Simulation summary

[LDA on r²SCAN+rVV10 geometries] TiN/o-Hf0.5Zr0.5O2/TiN stack in short circuit ((001)-oriented Pca2_1 film, Ti-terminated (111) electrodes), 8 cation planes thick, ordered alloy, rock-salt TiN strained to fit the film, abrupt single-domain model, polarization counted from cubic fluorite, with Ta in place of all the outermost cations and 1/2 O added for each outermost cation at its top interface (remark: not checked against measurements; such voltages were far off in lab checks, mostly with the wrong sign): built-in voltage (top electron barrier minus bottom, at zero displacement field) = 0.59 V
[LDA on r²SCAN+rVV10 geometries] SrRuO3/t-PbTiO3 (P4mm)/SrRuO3 (001) junction with RuO2-terminated electrodes at zero bias (short circuit), 17-cation-plane film, PbO termination, cubic perovskite SrRuO3 electrodes coherently strained to the film, sharp single-domain model, top terminal cation plane fully Ca-substituted (remark: not checked against measurements; sensitive to spin; a band edge is near the Fermi level in r2SCAN+rVV10, so carriers may spill into the film; such voltages were far off in lab checks, mostly with the wrong sign): built-in voltage (top electron barrier minus bottom, at zero displacement field) = 0.08 V
[RPBE on r²SCAN+rVV10 geometries] a shorted capacitor of tetragonal (P4mm) PbZr0.5Ti0.5O3 (001) between Pd(001) electrodes, 16 cation planes thick, ending in (Zr,Ti)O2 below and PbO above, ordered alloy, fcc Pd strained to fit the film, single domain (remark: not checked against measurements; sensitive to the k-mesh; sensitive to spin; an interface reacted; such voltages were far off in lab checks, mostly with the wrong sign): built-in voltage (top electron barrier minus bottom, at zero displacement field) = 0.74 V
[TASK on r²SCAN+rVV10 geometries] a shorted capacitor of polar (Pca21) ZrO2 (001) on Ti-ended TiN(111) and under Mo(110), 8 cation planes thick, rock-salt TiN and bcc Mo strained to fit the film, abrupt single-domain model, polarization counted from cubic fluorite (remark: not checked against measurements; a band edge is near the Fermi level in r2SCAN+rVV10, so carriers may spill into the film; electrons in the film probably pin an interface's barrier; such voltages were far off in lab checks, mostly with the wrong sign): built-in voltage (top electron barrier minus bottom, at zero displacement field) = 1.12 V
[TASK on r²SCAN+rVV10 geometries] a shorted capacitor of polar (Pca21) HfO2 (111) between Ru(0001) electrodes, 6 cation planes thick, hcp Ru strained to fit the film, abrupt single-domain model, polarization counted from cubic fluorite, with 1/2 O removed and 1/2 N added for each outermost cation at its top interface (remark: not checked against measurements; such voltages were far off in lab checks, mostly with the wrong sign): built-in voltage (top electron barrier minus bottom, at zero displacement field) = -0.24 V
[LDA on r²SCAN+rVV10 geometries] a shorted capacitor of polar (Pca21) Hf0.5Zr0.5O2 (111) between Ir(111) electrodes, 6 cation planes thick, ordered alloy, fcc Ir strained to fit the film, abrupt single-domain model, polarization counted from cubic fluorite, with 1/2 O removed for each outermost cation at its top interface (remark: not checked against measurements; such voltages were far off in lab checks, mostly with the wrong sign): built-in voltage (top electron barrier minus bottom, at zero displacement field) = -0.17 V
[PBEsol on r²SCAN+rVV10 geometries] wurtzite-phase AlN (0001) layer between two grounded Ti-terminated TiN (111) contacts, 8 cation planes thick, rock-salt TiN strained to fit the film, abrupt single-domain model, with 1 N added for each outermost cation at its top interface (remark: not checked against measurements; an electrode reconstructed; such voltages were far off in lab checks, mostly with the wrong sign): built-in voltage (top electron barrier minus bottom, at zero displacement field) = 0.99 V